Calculations on the bimolecular gas-phase exchange RuOF4 + Al(C2H5)3 → RuO(C2H5)F3 + Al(C2H5)2F with ωB97X-D3(BJ) (ωB97X-V for some structures) yield a ΔS‡(298 K, 1 bar) relative to separated reactants on the singlet surface of -186.5 J/(mol K) and a zero-point energy of the singlet transition state relative to the separated reactants of 2.1 kJ/mol. Calculations on C_i in TaB2 (P6/mmm) (energetically preferred site, relative to C in diamond) with RPBE on rescaled r2SCAN geometries (remark: not checked against measurements; the real crystal is probably full of vacancies, unlike this ideal one) yield a heat of solution without zero-point correction of 5.30 eV. Calculations on gaseous WCl5(SMe) (name: pentachloro(methanethiolato)tungsten) with binary-encounter-Bethe (BEB) theory on G0W0 levels//ωB97X-D3(BJ) (remark: not checked against measurements) yield a total EI cross section (10 eV) of 0.0312 Å², a total EI cross section (12 eV) of 1.02 Å², a total EI cross section (15 eV) of 4.85 Å², a total EI cross section (20 eV) of 12.2 Å², a total EI cross section (30 eV) of 21.7 Å² and a total EI cross section (50 eV) of 28.6 Å². With HSE06 ΔSCF on r2SCAN geometries, we obtain for Al on Y's site next to Si on Y's site in cubic Y2O3 (Ia-3) (charge +1, on the Y site with 6 O at 2.28 Å and the Y site with 6 O at 2.25 to 2.33 Å, atom: Si with 4 O at 1.66 to 1.69 Å, part of the defect) (remark: such values missed their lab check; the frozen core may make Si's shifts 10 to 20% too large) a Si 2p XPS chemical shift vs. Si on the Y site (q = +1) of -0.19 eV. Calculations on a Zn atom (bonded to 4 O; 3.58 Å from the defect) at an O vacancy with one H 2.2 Å away (charge -1; as H on metal; the missing O was bonded to 1 In and 3 Zn; the metals nearest to the vacant site are Zn at 1.6 Å, In at 1.9 Å, Zn at 2.1 Å, Zn at 2.2 Å and Zn at 3.2 Å) in amorphous In-Zn-O with In:Zn = 1:3 with DFT-r2SCAN (remark: not checked against measurements; a learned potential made the glass; the structure isn't a minimum in HSE06; it may ionize in a larger cell; metals trap two of the electrons, and in HSE06 such forms are almost never as stable as charge +1; without the cell's charged background, about 0.2 eV higher per unit of positive charge; with the core hole its sign may differ) yield an initial-state contribution to the Zn 1s binding energy shift from the average over Zn atoms in the defect-free film of -0.16 eV and a Zn 1s binding energy shift without final-state effects, relative to the same atom in the absence of the defect of -0.06 eV. Calculations on the gas-phase ligand exchange NiCl2 + SiH3N(CH3)2 → Ni(N(CH3)2)Cl + SiH3Cl with ωB97M-V//ωB97X-D3(BJ) yield an Eckart tunnelling factor κ at 100 °C for the highest TS of 1, an Eckart tunnelling factor κ at 200 °C for the highest TS of 1, an Eckart tunnelling factor κ at 300 °C for the highest TS of 1 and an Eckart tunnelling factor κ at 400 °C for the highest TS of 1. With r2SCAN+rVV10, we obtain for strontium and hafnium co-doped AlN, hexagonal BN-like polymorph with planarity enforced, 4.17% and 4.17% of cation sites respectively (fully relaxed, single Al44Sr2Hf2N48 SQS) an effective CN of Al of 4.5, a mean Al bond length of 1.953 Å, an effective CN of Sr of 5.0, a mean Sr bond length of 2.304 Å, an effective CN of Hf of 4.8 and a mean Hf bond length of 2.089 Å. With DFT-HSE06, we obtain for a dangling-bond C adatom (over second-layer C, Si3 backbonds) near N-treated SiO2/4H-SiC on the polar faces (0.5 Å into the amorphous SiO2 from interface 1, the Si face, (0001), of 4H-SiC against nitrided SiO2, total charge +1, reaction: C-H → bare C + H in a nearby bond) (remark: one path at one site in one model; a route with other bond changes is lower; the bonds that change differ from those named; an end point may not be fully relaxed; more than one step, with one saddle converged; this method missed its lab check) an activation barrier in the forward direction of 2.56 eV. With r2SCAN+rVV10, we obtain for the etch step (*O)SiF3 + COF2(g) → *OCOF + SiF4(g) (COF2 breaking the last Si-O back bond; once the site has reacted with 2 HF) on amorphous SiO2 surface with 4.1 fluorine atoms per square nanometer (Si site with initial Si-F bond lengths of 1.56, 1.57 and 1.57 Å and Si-O of 1.60 Å, cleavage of the 1.60 Å bond, 1.45 nm² surface cell) (remark: one patch of a glass that a learned potential made; one site of one small amorphous model; the surface is metastable, as it has a lower form) a length of the newly formed O–C bond in the product of 1.33 Å. With r2SCAN ΔSCF on r2SCAN+rVV10 geometries, we obtain for a surface Ti atom (bonded to 5 N, and to F of the adsorbate; 0.1 Å below the adsorbate-free surface's top heavy atom; one of 2 alike) beside intact adsorbed CF2 on clean (100) surface of TiN (surface coverage 0.86 nm⁻²) (remark: its lab check passed, but had no case like this; its calibration, in a metal, may not carry over) a BE(Ti 2p3/2) relative to the Fermi edge with single-line experimental calibration of 454.78 eV. Calculations on inward diffusion of F at the Mo(111) surface (1.9 F atoms/nm², from its most stable site up to 2.15 Å deep to that 2.15 to 4.3 Å deep) with RPBE on rescaled rev-vdW-DF2 geometries (remark: not checked against measurements) yield a ZPE-uncorrected overall barrier of 0.71 eV. With PBEsol ΔSCF on HSE06 geometries, we obtain for an O atom (bonded to 3 Ga at 1.82 to 1.98 Å; 4.4 Å from the defect's centre; 5.9 Å into the β-Ga2O3 from the interface) at an O vacancy with added 2 H (charge +4; 2.5 Å into the β-Ga2O3 from the interface) in a stack of β-phase Ga2O3(-201) with an amorphous Al2O3 overlayer (remark: atoms' shifts narrowly missed their lab check; one small model of the interface; the glass has partly ordered; includes a wider rearrangement of the stack; atoms move off their sites; the passivant doesn't stay bonded at the defect) a total O 1s core-level shift referenced to the mean line of defect-free β-Ga2O3 of 0.55 eV, an initial-state part of the O 1s shift (relative to the mean line inside the β-Ga2O3 without the defect) of 0.48 eV and a final-state (screening) part of the O 1s shift (relative to the mean line inside the β-Ga2O3 without the defect) of 0.07 eV. Calculations on the band of the antisymmetric W-F stretch of F bonded to W (mixed with the W-O stretch of OH bonded to Ga and W; the lower in wavenumber of 2 such; one mode per cell) at the reacting site before the step O-WF5* + H2O → O-WF4(OH)* + HF (earlier: WF6 binds at O-H and loses F as HF) on a-InGaZnO4 with 6.9 surface OH sites per nm² (cell area 1.2 nm²) with rev-vdW-DF2 (remark: such values missed their lab check in r2SCAN+rVV10; one small patch, and a learned potential made the glass; less sure, as it couples to atoms that were held) yield a harm. freq. of 519 cm^-1. Calculations on an indium dangling bond with two P neighbours and one O neighbour plus an added Cl atom, near an Al2O3/InP(001) (In-terminated) interface (interface 2: InP(001)/Al2O3, lower InP face, cation termination, 0.3 Å into InP) with DFT-HSE06 (remark: one site in one model; the passivant also bonds to other atoms) yield a M_tot (spin) for charge state 0 of 0.00 Bohr magnetons, a shortest bond length of the Cl atom, to In, charge state 0 of 2.514 Å and an IAO-based partial atomic charge on Cl at total charge 0 of -0.27 e. Calculations on Zn-alloyed rock-salt CaO containing 8 Zn in place of Ca per 16 formula units (single SQS cell clamped at its stress-free shape and volume, P1 space group, pseudocubic setting with a ≤ b ≤ c, one domain, T = 0 K) with r2SCAN+rVV10 with PBEsol's Born charges and ε∞ (remark: this method missed its lab check) yield an average static dielectric constant of 25.9, a static relative permittivity along the a axis of 33.2, an εb(0) of 22.8 and a static relative permittivity along the c axis of 21.7. With DFT-HSE06, we obtain for Li on Zn's site next to Li on Zn's site in wurtzite ZnO (P63mc) (charge -1, spin 1/2, about C1 symmetry) a total spin-up minus spin-down population of the Li atoms of 0.01 electrons, a total spin-up minus spin-down population of the O atoms of 0.98 electrons and a total spin-up minus spin-down population of the Zn atoms of 0.01 electrons. Calculations on the elementary step HCl* → Cl* + H* on the Si-terminated PtSi(011) surface in the b < a < c axis setting, bearing 7.6 pre-adsorbed Pt per nm² (surface cell area 1.58 nm²) with rev-vdW-DF2 (remark: this method missed its lab check on clean surfaces' barriers; the layer has a lower arrangement that the search missed; the saddle has no imaginary mode on a rigid slab; it binds differently on the clean surface) yield a change in transition-state energy from the clean surface, with both energies relative to the gas of -0.20 eV. With PBE0-D3(BJ) on r2SCAN+rVV10 geometries, we obtain for the reaction Al-N + H2 → Al-H + H-N of one molecule with one Al-N bond in a-Al3O3N (one site selected for low TS energy, d(Al–N) = 1.92 Å, attacked Al with 1 O and 3 N neighbors, leaving N with 4 Al, ∠Al–N–Al = 101°, 106°, 133° from the attacked bond) (remark: a learned potential made the glass) a theoretical Eg(Γ) before the molecule arrives of 5.61 eV, a theoretical supercell band gap at Γ with the unreacted molecule nearby of 5.72 eV, a theoretical Eg(Γ) at the transition state of 5.39 eV and a theoretical supercell band gap at Γ in the product state of 5.81 eV. Calculations on arsenic replacing one host atom in the outermost plane of the ruthenium (10-11) surface with rev-vdW-DF2 (remark: this method missed its lab check on pure metals) yield a ΔE for host + AsH3(g) → host with As in place of one Ru + 3/2 H2(g) + Ru(s) of -2.60 eV and a seg. energy (ref. like site at depth 4.4 Å, negative favors this site) of -2.60 eV. Calculations on Ni_i in bixbyite In2O3 (charge state +2, 2 unpaired electrons, free-carrier scattering neglected) with PBEsol (partly with r2SCAN force constants) + T-matrix and Boltzmann transport (remark: the same calculation in r2SCAN missed its lab check on dopants that give free carriers; the defect's scattering is probably a little low; leaves out scattering by the defect's spin or reorientation) yield a threshold defect concentration (10% decrease in lattice thermal conductivity κ_lat, 300 K) of 4.5e+19 per cm³ and a threshold defect concentration (50% decrease in lattice thermal conductivity κ_lat, 300 K) of 9.4e+20 per cm³. Calculations on a single O adatom on clean RuO2(110) with rev-vdW-DF2 yield a dTS(ad–Ru), shortest, lowest-barrier hop of 1.86 Å, a saddle-point height over the outermost atom of the clean surface, lowest-energy hopping path of 0.29 Å, a q_Bader at the saddle point of the easiest hop of -0.69 e and an abs(μ_spin) on the adatom (Hirshfeld, easiest-hop saddle) of 0.02 Bohr magnetons. With HSE06 on r2SCAN geometries, we obtain for an O atom (bonded to 3 Ga; 2.36 Å from the defect) at an O vacancy (charge 0; the missing O was bonded to 4 Ga; nearest metals Ga at 1.5 Å, Ga at 2.0 Å, Ga at 2.3 Å, Ga at 2.4 Å and Ga at 3.3 Å) in amorphous In-Ga-O with In:Ga = 1:5 (remark: such values missed their lab check; a learned potential made the glass) an oxygen-17 quadrupolar coupling C_Q of 6.44 MHz. Calculations on the etch step F2(g) → 2 F (together on a further Si), with the surface's Si-Si and Si-H parted, and Si-H formed (the first reaction of F2 near the Si-Si dimer bond of (*Si)2(*SiH)SiF) on dimer-reconstructed Si(100)-(2×1) surface with each dimer atom capped by one H (1.18 nm² surface cell) with HSE06-D3(BJ)//r2SCAN+rVV10 (remark: r2SCAN+rVV10 missed its lab check on barriers; another bond may react more easily; the saddle may be that of another motion) yield an Ea from the adsorbed state of 0.05 eV, a relative energy of the transition state, with the separated reactants as zero of 0.00 eV and an effective activation energy Ea,eff (largest uphill climb from any state to a later one) of 0.05 eV. With r2SCAN ΔSCF on HSE06 geometries, we obtain for an O atom (bonded to 2 Si at 1.60 Å with an angle of 156°; 2.9 Å from the defect's centre; 4.6 Å into the amorphous SiO2 from the other interface) at an O dangling bond (backed by one Si) with F in place of the O (charge 0; 5.4 Å into the amorphous SiO2 from the interface) in a stack of model 3 of the SiO2/Si(001) interface (remark: atoms' shifts narrowly missed their lab check; one small model of the interface) a ΔBE (O 1s, same atom, with defect minus without) of -0.37 eV.